Computed values

When one Bi atom on free-standing monolayer 1H-MoS2 with one S vacancy in the upper face is calculated with HSE06+rVV10 on r2SCAN+rVV10 geometries (remark: the same calculation in r2SCAN+rVV10 missed its lab check), the E_ads at the most favorable site, referenced to the isolated atom, positive for binding is 3.46 eV, the E_TS − E_free atom for penetration through the sheet is 4.71 eV, the energy relative to an adatom on the pristine sheet at its deepest site is -3.09 eV and the transition-state energy for passing through the sheet, relative to an adatom on the pristine sheet is 5.08 eV. When oxygen vacancy in 4:1:1 amorphous In-Ga-Zn oxide (In:Ga:Zn cation ratio) (mean for O sites with a first coordination shell of 1 In, 2 Ga and 1 Zn) is calculated with r2SCAN meta-GGA (remark: a learned potential made the glass; not checked against measurements), the relative site energy versus the average O site (q = +2) is -0.04 eV. When a C atom (bonded to 3 H and Si; one of 2 alike) of intact adsorbed SiMe2(NMe2)2 on (110) surface of molybdenum with a 2×1 superstructure of oxygen in threefold hollows at half-monolayer coverage (0.89 nm⁻² coverage) is calculated with PBEsol ΔSCF on r2SCAN+rVV10 geometries (remark: not checked against measurements; the hole is probably overscreened in this small cell), the work-function-corrected C 1s BE shift (adsorbate-free surface Φ added) relative to C bonded to 3 H and Si in gas-phase Me2Si(NMe2)2 is -0.47 eV. We ran HSE06 on r2SCAN geometries on an O atom (bonded to 1 In, 1 Ga and 2 Zn; 3.56 Å from the defect) at an O vacancy holding two H (charge +2; as one H on metal and a hydroxyl; the missing O was bonded to 2 In and 2 Zn; nearest metals In at 2.0 Å, Zn at 2.5 Å, In at 2.8 Å, Zn at 3.1 Å and Zn at 3.5 Å) in In-Ga-Zn oxide (amorphous, 1:1:2 metal atomic ratio) (remark: such values missed their lab check; a learned potential made the glass) and found that its C_Q (e²qQ/h) of ¹⁷O is -2.18 MHz.